Formula  Symmetry  Method  Unit-cell parameter a [angstrom]  b-axis length [angstrom]  Unit cell dimension c [angstrom]  Density [g/cm3]  Average distance from each atom to its closest neighbor [angstrom]  Minimum distance from Au to its nearest neighbors [angstrom]
AuCuSb  Pmm2  GGA-PBEsol  4.051  4.211  6.441  11.55  2.669  2.622